First-principles data

At the ωB97X-D3(BJ) level, gaseous YCl2(NiPr2)⁻ (doublet, rearranged, anion of: dichloro(diisopropylamido)yttrium) shows a minimum internuclear distance r_min(Y–Cl) of 2.534 Å and an yttrium–nitrogen distance of 2.140 Å.